Calculations on S₆SnTe₂ [Pa3̄, no. 205] with r²SCAN+rVV10 yield a crystal density of 3.74 g/cm3, an energy relative to competing phases of 149 meV atom⁻¹ and an energy of cohesion of 3.02 eV per atom.
With r²SCAN, we obtain for Ge₂P₂Zn [P1, no. 1] a volume per atom of 20.5 Å³/atom.
Calculations on Cs2TcMnAs2 [Pccm] with r²SCAN+rVV10 yield a formation energy from the elements of -0.44 eV per atom.
With PBEsol, we obtain for CuGa₄MgS₈ [P1, no. 1] a volume per atom of 20.8 Å³/atom.
Calculations on double perovskite Ba₂NbO₆Sc with PBE yield a volume per atom of 14.2 Å³/atom.
Calculations on CdF₄Fe [Cmmm, no. 65] with r²SCAN+U yield a net magnetization of 0.00 μB/atom.
With PBE, we obtain for CsMgSb [P4/nmm, no. 129] a formation energy from the elements of -0.59 eV per atom.
With HSE06, we obtain for Rb2AuRhI6 [P21/c] a theoretical bandgap of 0.46 eV.
Calculations on AgCuS₄Sc₂ [P3m1, no. 156] with HSEsol yield a theoretical bandgap of 2.09 eV.
With r²SCAN+U, we obtain for LaMn₂O₆Y [Pmc2₁, no. 26] a largest local moment of 3.35 Bohr magnetons, a magnetisation μ_0M of 0.78 T and a min(E_non-FM) − E_FM of 2 meV per magnetic atom.
Calculations on Bi₂F₄S [R3̄m, no. 166] with r²SCAN+rVV10 yield a net magnetization of 0.00 μB/atom.
With r²SCAN, we obtain for Ti4Ga3 [P6/mmm] a formation energy from the elements of -0.48 eV per atom.
With r²SCAN+U, we obtain for CoGe₂O₆Sr [R3̄, no. 148] a theoretical smallest valence-to-conduction band separation at the same k-point of 3.09 eV.
Calculations on F₆MgSi [P312, no. 149] with HSE06 yield a theoretical bandgap of 10.25 eV.
Calculations on ClLaS [P2₁/c, no. 14] with HSE06 yield a theoretical bandgap of 3.95 eV.
With r²SCAN, we obtain for O₆Pb₂TcTi [R3̄, no. 148] a volume per atom of 12.4 Å³/atom.